DFT results

The neutral S vacancy (VS) (next to 3 W) in WNbS2Se2 in P3m1, #156 (supercell size: 24 atoms, reference: pure elements) was studied in PBE+D3(BJ), where its E_f equals 3.9 eV.
The neutral Al vacancy (VAl) in AlGaN2 in Pmc21, #26 (supercell size: 32 atoms, reference: pure elements) was studied in GGA-PBEsol, where its E_f equals 9.4 eV.
Within GGA-PBEsol, neutral antisite Ni on the Si sublattice (NiSi) in CaF2-type NiSi2 (Ni-rich limit, 24-atom supercell) (remark: doubtful: it includes the strain energy of another functional's geometry) is found to have an E_f of -0.7 eV.
Within PET-OMat-S (machine-learned potential), the neutral Cu vacancy (VCu) in AlCuPt2 in P4/mmm, #123 (supercell size: 32 atoms, reference: pure elements) is found to have an E_f of 1.0 eV.
Within GGA-PBEsol, neutral antisite N on the Al sublattice (NAl) (site 2 of 2) in Al2ScN3 in P3m1, #156 (supercell size: 24 atoms, reference: pure elements) is found to have an E_f of 8.7 eV.
Within SevenNet-0 (machine-learned potential), a neutral O interstitial in theta-Al2O3 in C2/m (60-atom cell, O-rich) is found to have an E_f of 2.4 eV.
The neutral Ru vacancy (VRu) in marcasite-type RuSb2 (Ru-rich limit, 24-atom supercell) was studied in SevenNet-l3i5 (machine-learned potential), where its E_f equals 1.0 eV.
Within GGA-PBEsol, a neutral O vacancy (site 4 of 6) in La3YO6 in P3m1 (30-atom cell, from the pure elements) is found to have an E_f of 6.5 eV.
Within GGA-PBEsol, a neutral Li interstitial defect (Li_i) in K2BrCl in P4/mmm, #123 (supercell size: 32 atoms, reference: pure elements) (remark: doubtful) is found to have an E_f of 1.5 eV.
Within WC, neutral antisite Y on the Ag sublattice (YAg) in YAgCs2F6 in Fm-3m, #225 (supercell size: 40 atoms, reference: pure elements) (remark: doubtful: it includes the strain energy of another functional's geometry) is found to have an E_f of -1.5 eV.
A neutral H interstitial in Sn2GeSiO8 in Cmmm (24-atom cell, from the pure elements) was studied in r²SCAN (remark: doubtful: it includes the strain energy of another functional's geometry), where its E_f equals 1.6 eV.
The neutral Zn vacancy (VZn) (site 2 of 3) in Zn5MgO6 in R3, #146 (supercell size: 24 atoms, reference: pure elements) was studied in GGA-PBE, where its E_f equals 5.4 eV.
A neutral Si vacancy in GeSiO4 in P-421m (24-atom cell, from the pure elements) was studied in MACE-MPA-0+D3(BJ) (machine-learned potential), where its E_f equals 14.1 eV.
A neutral Fe-on-Ni antisite (next to 4 Ni and 8 Pt) in FePt4Ni3 in P-4m2 (32-atom cell, from the pure elements) was studied in MACE-MPA-0 (machine-learned potential), where its E_f equals -0.4 eV.
The neutral Cr vacancy (VCr) (7-fold site) in Cr2Te3 in R-3, #148 (Te-rich limit, 30-atom supercell) was studied in MACE-MPA-0 (machine-learned potential), where its E_f equals 0.5 eV.
Neutral antisite Si on the Ge sublattice (SiGe) in Y2GeSiO7 in Cm, #8 (supercell size: 55 atoms, reference: pure elements) was studied in GGA-PBE (remark: doubtful: it includes the strain energy of another functional's geometry), where its E_f equals -3.6 eV.